First-principles data

SrCaBi4O8 [Cm] was studied in MACE-MPA-0+D3(BJ) (machine-learned potential), where its average volume per atom equals 17.8 Å³ per atom.

Within DFT-PBEsol, rhombohedral AlZnAsS [No. 160] (biaxial ε_∥ = +3%, (10-10) plane) is found to have an average volume per atom of 21.9 Å³ per atom.

Within HISS, rhombohedral Mo3N [No. 167] is found to have an average volume per atom of 12.8 Å³ per atom.

triclinic LuRb3Br4Cl2 [No. 2] was studied in PET-OMat-S+D3(BJ) (machine-learned potential), where its average volume per atom equals 36.7 Å³ per atom.

In2PbBr6 [R3] was studied in PET-OMat-S+D3(BJ) (machine-learned potential), where its average volume per atom equals 35.7 Å³ per atom.

Within SevenNet-l3i5 (machine-learned potential), hexagonal MgBaBO3F [No. 174] is found to have an average volume per atom of 14.0 Å³ per atom.

TiAg3 [P63/mmc] (+1% biaxial strain in the (0001) plane) was studied in HSE03 (remark: doubtful), where its average volume per atom equals 18.0 Å³ per atom.

Within vdW-DF-C09, MoFe3Si2 [P4/mmm] (+1.6% uniaxial strain along [001]) is found to have an average volume per atom of 11.2 Å³ per atom.

tetragonal CuSrBa [No. 107] was studied in DFT-r2SCAN, where its average volume per atom equals 37.6 Å³ per atom.

tetragonal PdWTi2 [No. 123] was studied in DFT-r2SCAN, where its average volume per atom equals 15.7 Å³ per atom.

KMg4Sb3 [R-3m] was studied in DFT-PBEsol, where its average volume per atom equals 30.0 Å³ per atom.

Within DFT-r2SCAN, hexagonal Al5Ru [No. 189] is found to have an average volume per atom of 14.6 Å³ per atom.

Within optB88-vdW, hexagonal Mg3N2 [No. 194] (biaxial ε_∥ = +1%, (0001) plane) is found to have an average volume per atom of 13.2 Å³ per atom.

orthorhombic Sn2GePb5 [No. 35] (biaxial ε_∥ = +2%, (001) plane) was studied in DFT-HSE06, where its average volume per atom equals 38.1 Å³ per atom.

tetragonal Ag4Ti3 [No. 139] was studied in PET-OMat-S (machine-learned potential), where its average volume per atom equals 17.2 Å³ per atom.

Within DFT-PBEsol, MgCd3S3Se [P3m1] (+1.2% biaxial strain in the (0001) plane) is found to have an average volume per atom of 25.3 Å³ per atom.

monoclinic Ca6Si2SO [No. 12] was studied in DFT-PBEsol, where its average volume per atom equals 23.6 Å³ per atom.

Within DFT-PBEsol, hexagonal Au2ZrMg [No. 194] is found to have an average volume per atom of 18.9 Å³ per atom.

monoclinic Ni2ZnCa2 [No. 12] was studied in r²SCAN+rVV10, where its average volume per atom equals 18.6 Å³ per atom.

tetragonal Cd2MgS3 [No. 119] was studied in PET-OMAD-S (machine-learned potential), where its average volume per atom equals 24.0 Å³ per atom.

Within GFN1-xTB (tight binding), Sn2GeSi [Pmm2] (-0.75% biaxial strain in the (001) plane) is found to have an average volume per atom of 27.5 Å³ per atom.

ZnAl2SnN4 [I-4] was studied in DFT-PBEsol, where its average volume per atom equals 11.8 Å³ per atom.

Within DFT-PBEsol, orthorhombic Ga2Ni2RuCuCr2 [No. 21] (remark: not the ground state) is found to have an average volume per atom of 12.2 Å³ per atom.

Within SevenNet-l3i5 (machine-learned potential), monoclinic Bi2LaSb [No. 12] is found to have an average volume per atom of 30.9 Å³ per atom.

Within DFT (LDA), monoclinic Ga2InPSb2 [No. 8] is found to have an average volume per atom of 26.6 Å³ per atom.

Within r²SCAN+rVV10, Tl4O4ClFI2 [Fmm2] is found to have an average volume per atom of 22.4 Å³ per atom.

tetragonal RhW [No. 129] was studied in DFT-PBEsol, where its average volume per atom equals 14.6 Å³ per atom.

Within DFT (LDA), hexagonal AlCuNiZr [No. 186] is found to have an average volume per atom of 14.2 Å³ per atom.

cubic ScKFr2I6 [No. 225] was studied in DFT-PBEsol, where its average volume per atom equals 46.0 Å³ per atom.

Within r²SCAN+D3(BJ), Nb5Ag [Cmmm] (+3% uniaxial strain along [100]) is found to have an average volume per atom of 17.7 Å³ per atom.

orthorhombic HfGe [No. 63] was studied in vdW-DF-cx, where its average volume per atom equals 18.1 Å³ per atom.

orthorhombic Pb4SSe2Te [No. 65] was studied in DFT (LDA), where its average volume per atom equals 27.6 Å³ per atom.